Calculated properties

| crystal | symmetry | case | theory | result | measured |
|---|---|---|---|---|---|
| WMo2Se2S16 | P312 | - | HSE06+D3 | calculated least direct gap 2.20 eV; calculated band gap with spin-orbit coupling 2.10 eV; density 3.43 g/cm³; energy above competing phases 57 meV/atom | - |
| hexagonal magnesium diboride | - | face: (0 0 1) | r²SCAN+rVV10 | mean surface energy of the equilibrium shape 2.17 J/m²; share of the equilibrium shape on its main form of face 41 %; flatness of the equilibrium shape 1.13; elongation of the equilibrium shape 1; sphericity of the equilibrium shape 0.96; formation energy of a 5 nm particle -0.026 eV per atom | - |
| CuGa2AsS2 | I-4m2 | - | r2SCAN | calculated band gap 0.38 eV | - |
| Cs3Al11O18 | P-3m1 | - | r2SCAN | calculated least direct gap 4.70 eV | - |
| Pt5Cd3 | P4/mmm | - | BEEF-vdW | formation energy -0.25 eV per atom | - |
| Hf2ReIr | P4/mmm | (311) surface | r2SCAN | work function 3.72 eV | - |
| CdZn2O3 | Cmc21 | - | HSE06 | formation energy -1.37 eV per atom | - |
| CdZn3In4Ge4N12 | P1 | - | r2SCAN | volume 13.0 Å³ per atom | - |
| In2GaAlP4 | Pc | substitutional Si on the P site (Si_P) | the study of a defect (r²SCAN+rVV10, along one configuration coordinate) | room-temperature width of the acceptor's emission band 0.17 eV | - |
| Ir3PdSi2 | P-4m2 | - | r2SCAN | shear modulus 78 GPa; Young's modulus 211 GPa | - |
| GaRh12Sb11Se12 | P3 | - | r²SCAN+rVV10 | volume 19.7 Å³ per atom | - |
| wurtzite boron monoarsenide | - | - | HSE06 | calculated least direct gap 2.98 eV; calculated band gap with spin-orbit coupling 1.70 eV | BAs (F-43m): smallest direct gap = 4.12 eV (298 K, ellipsometry); BAs (cubic, F-43m): band gap = 1.81 eV |